Calculated properties

crystal, space group, method, result
orthorhombic RuYLa2, "Pnma, No. 62", r2SCAN, zz component of the La electric-field-gradient tensor in its principal axis system 8.23 ×10²¹ V/m²; asymmetry parameter η of the La EFG tensor 0.79; La NQCC (absolute value) 41.0 MHz; maximum lanthanum nuclear quadrupole resonance (NQR) frequency 8.20 MHz; zz component of the Y electric-field-gradient tensor in its principal axis system -8.02 ×10²¹ V/m²; asymmetry parameter η of the Y EFG tensor 0.61
monoclinic Mo2SbS2, "P2_1/m, No. 11", r2SCAN, interband ε2 averaged over 800–2500 nm 9.6
monoclinic Sb2F7, "P2_1/m, No. 11", r2SCAN+rVV10, average net Bader charge per Sb atom 2.57 e; average net Bader charge per F atom -0.74 e
LiVMoO6, Cm, r2SCAN, zz component of the Li electric-field-gradient tensor in its principal axis system -0.172 ×10²¹ V/m²; asymmetry parameter η of the Li EFG tensor 0.80; Li NQCC (absolute value) 0.166 MHz; maximum lithium nuclear quadrupole resonance (NQR) frequency 0.091 MHz; zz component of the V electric-field-gradient tensor in its principal axis system -4.78 ×10²¹ V/m²; asymmetry parameter η of the V EFG tensor 0.65